## In2O3 (amorphous), In atom (bonded to 5 O; 3.58 Å from the defect) at interstitial H (charge -1; as H on metal; nearest metals In at 1.9 Å, In at 2.8 Å, In at 2.8 Å, In at 3.1 Å and In at 3.5 Å)
r²SCAN results
remark: not checked against measurements; a learned potential made the glass; usually not the lowest form at this charge; without the cell's charged background, about 0.2 eV higher per unit of positive charge; with the core hole its sign may differ
initial-state In 1s binding-energy shift (relative to its element's mean in the defect-free film): 0.19 eV
initial-state In 1s binding-energy shift (relative to the same atom without the defect): 0.01 eV

## one H atom on free-standing graphene with a divacancy rebuilt as three pentagons and three heptagons
transition-state theory on HSE06-D3(BJ) on r²SCAN+rVV10 geometries results
remark: not checked against measurements; bonds of the sheet break open; rough, by a factor of ten or more; no tunnelling
log10 of the rate of crossing the barrier through the sheet in s⁻¹ (from where it lands, 25 °C): -34.7
log10 of the rate of crossing the barrier through the sheet in s⁻¹ (from where it lands, 400 °C): -8.0

## TaN (P-62m), Sn migration by the vacancy mechanism, on Ta's site, paired with a vacancy of Ta
r²SCAN results
remark: this method missed its lab check; may not be converged with the cell's size
activation energy of diffusion at a fixed vacancy concentration: 4.86 eV

## CoSi (P213, cubic), B20 structure, tensile strain along [100] with all other stress components zero
r²SCAN results
remark: not checked against measurements
engineering tensile strain at the peak stress: 25 %

## antipolar o-ZrO2 (210) film (Pbca, freestanding, 8 cation layers thick), H2O adsorbed on both surfaces at 6 per 74 Å² each, indexed to lattice parameters 10.1, 5.3 and 5.1 Å
r²SCAN+rVV10 results
remark: not checked against measurements; sensitive to the arrangement of H
magnitude of the difference between its faces' vacuum levels: 0.00 eV
change in ionisation energy from the bare film (from the bulk band edge, mean of both faces): 0.16 eV

## the gas-phase protolysis MoCl5 + PH3 → Mo(PH2)Cl4 + HCl
ωB97X-D3(BJ) results
activation entropy at 298 K and 1 bar (from separated reactants, doublet path): -157.9 J/(mol K)
zero-point contribution to the activation enthalpy (from separated reactants, doublet path): -1.1 kJ/mol

## freestanding Hf0.5Zr0.5O2 membrane with (-111) faces and 6 cation layers, derived from the monoclinic P21/c polymorph, Hf and Zr in alternate planes, with 2 H2O taken up on each face, doped with 1 Sr for Hf and 1 O vacancy per 44 Å² cell, dopants in the second cation layer at the face with the higher vacuum level before doping
r²SCAN+rVV10 results
remark: this method missed its lab check
segregation energy from the film's middle (negative if favorable): -0.188 eV per Sr

## ZnO, S_O-Vac_Zn pair, charge -1, spin 1/2, about Cs symmetry, nucleus: Zn with 4 O at 1.90 to 2.03 Å, 4.14 Å from the atom with the most spin, mean of 2 alike
PBEsol on HSE06 geometries results
remark: this charge is never the stable one
quadrupole coupling eQVzz/h of ⁶⁷Zn: -13.9 MHz
net spin on the atom (in its Voronoi cell): 0.005 electrons

## CuAl2 (I4/mcm, tetragonal), randomly placed Rh atoms on Cu sites, Cu-site fraction 9%, overall site fraction 2.9/100
r²SCAN on PBEsol geometries results
rough share of the projected density of states at the Fermi level (on Cu): 47 %
rough share of the projected density of states at the Fermi level (on Al): 42 %
rough share of the projected density of states at the Fermi level (on Rh): 10 %

## reaction CH2CCH2* + O* → CH2CCH* + OH* on the Pt(111) surface
RPBE//rev-vdW-DF2 results
activation barrier from the separately adsorbed reactants: 1.29 eV

## gas-phase dissociation Cu(nacnac)(PF3)⁻ → Cu(PF3) + nacnac⁻, nacnac: N,N'-dimethyl-2,4-pentanediiminato
ωB97M-V//ωB97X-D3(BJ) results
remark: not checked against measurements
dissociation energy at 0 K: 2.77 eV

## beta-Ga2O3 (C2/m, monoclinic), Fe_Ga-Hf_Ga pair, charge +1, spin 5/2, on the Ga site with 6 O at a mean 2.00 Å and the Ga site with 6 O at a mean 2.00 Å, about C1 symmetry, nucleus: O with 3 Ga at 1.87 to 2.09 Å and 1 Fe at 2.05 Å, 2.05 Å from the atom with the most spin
PBEsol on HSE06 geometries results
isotropic ¹⁷O hyperfine coupling a: -10.7 MHz
axial ¹⁷O hyperfine coupling b (A∥ = a + 2b): -2.90 MHz
quadrupole coupling eQVzz/h of ¹⁷O: -2.50 MHz
net spin on the atom (in its Voronoi cell): 0.110 electrons

## amorphous Ga-Zn oxide (Ga:Zn = 1:1), O atom (bonded to 1 Ga and 2 Zn; 3.80 Å from the defect) at interstitial H (charge +1; as a hydroxyl; nearest metals Zn at 2.4 Å, Zn at 2.4 Å, Zn at 2.6 Å, Ga at 2.7 Å and Zn at 2.7 Å)
r²SCAN results
remark: not checked against measurements; a learned potential made the glass; includes a lasting rearrangement of the glass; without the cell's charged background, about 0.2 eV higher per unit of positive charge; with the core hole its sign may differ
initial-state O 1s binding-energy shift (relative to its element's mean in the defect-free film): -0.47 eV
initial-state O 1s binding-energy shift (relative to the same atom without the defect): -0.01 eV

## wurtzite AlN (P63mc), C on N's site next to Ca on Al's site, charge +1, spin 1/2, about Cs symmetry, nucleus: Ca with 3 N at 2.17 to 2.23 Å and 1 C at 2.31 Å, part of the defect, 2.23 Å from the atom with the most spin
PBEsol on HSE06 geometries results
remark: this charge is never the stable one
net spin on the atom (in its Voronoi cell): 0.047 electrons

## (21-31) twin boundary in hcp Ru with S solute, areal solute density 1/0.93 nm⁻²
GGA-PBEsol results
remark: the same calculation in r2SCAN missed its lab check
segregation energy from a substitutional site in bulk Ru (negative if bound) (most stable site): -2.56 eV

## gas-phase oxidative addition Ir(EtCp)(CO) + SiH4 → IrH(EtCp)(SiH3)(CO)
ωB97X-D3(BJ) results
reaction entropy at 298 K and 1 bar: -169.8 J/(mol K)
zero-point contribution to the reaction enthalpy: 12.5 kJ/mol

## Ar diffusion in fcc Rh (bulk)
GGA-PBEsol results
remark: the same calculation in r2SCAN missed its lab check
energy of the substitutional Ar above the most stable state of Ar there: 0.00 eV
energy of the pair of substitutional Ar and a vacancy on Rh sites above the most stable state of Ar there: 0.62 eV

## zinc blende BN, point defect K_B
DD-RSH-CAM results
remark: not converged with the cell's size
transition level above valence band (-1/-2): 3.65 eV
transition level below conduction band (-1/-2): 2.89 eV

## the gas-phase dissociation TiCl4(thf) → TiCl3(thf) + Cl, thf: tetrahydrofuran
r²SCAN-D4//ωB97X-D3(BJ) results
remark: not checked against measurements
bond dissociation energy at 0 K: 3.50 eV

## SiH3Cl* → SiH3* + Cl* on Si-terminated TaSi2(10-12) with 11.8 Si/nm² preadsorbed, cell cross-section 1.53 nm^2
harmonic transition-state theory on rev-vdW-DF2 results
remark: this method missed its lab check on clean surfaces' barriers
log10 of the forward rate constant in s⁻¹ (200 °C): 7.3
log10 of the forward rate constant in s⁻¹ (300 °C): 8.1
log10 of the forward rate constant in s⁻¹ (400 °C): 8.6
log10 of the backward rate constant in s⁻¹ (300 °C, per site at unit coverages): -1.5
log10 of the reaction probability per collision from the gas (300 °C): -3.7

## bare rutile SnO2(110), ordered monolayer of the phosphonic acid C2H7O3P (R-PO(OH)2 → RPO3H* + H*, R = ethyl, H* on a surface anion), 3.11 molecules per nm², 2 per cell
BEEF-vdW on rev-vdW-DF2 geometries results
remark: not checked against measurements; sensitive to the slab's thickness; a proton has passed between the heads, so the equation gives their average form
reaction energy per molecule (from the uncoated surface and the gas, negative if favourable): -2.80 eV

## monoclinic HfO2, C_O-Ti_Hf pair, charge +1, spin 1/2, on the O site with 3 Hf at a mean 2.08 Å, about C1 symmetry, nucleus: C with 1 O at 1.39 Å, 1 Ti at 1.96 Å and 2 Hf at 2.36 to 2.68 Å, part of the defect and with the most spin
HSE results
remark: this charge is never the stable one
isotropic ¹³C hyperfine coupling a: 63.3 MHz
axial ¹³C hyperfine coupling b (A∥ = a + 2b): 54.7 MHz
net spin on the atom (in its Voronoi cell): 0.615 electrons
net s spin on the atom (in its PAW sphere): 0.019 electrons
net p spin on the atom (in its PAW sphere): 0.305 electrons

## amorphous In-Zn-O with In:Zn = 1:3, In atom (bonded to 4 O; to 5 O without the defect; 3.96 Å from the defect) at an O vacancy (charge +2; the missing O was bonded to 1 In and 3 Zn; nearest metals Zn at 2.3 Å, In at 2.3 Å, Zn at 2.6 Å, Zn at 2.7 Å and Zn at 2.7 Å)
HSE06 on r²SCAN geometries results
remark: such values missed their lab check, which had only other elements; a learned potential made the glass
quadrupole coupling C_Q of ¹¹⁵In: -287 MHz

## Si, N_Si-Se_Si pair, charge 0, spin 1/2, about C3v symmetry, nucleus: Si with 4 Si at 2.36 Å, 4.45 Å from the atom with the most spin, mean of 3 alike
r²SCAN on HSE06 geometries results
remark: the cell is far too small for this state; sensitive to the k-mesh
net spin on the atom (in its Voronoi cell): 0.002 electrons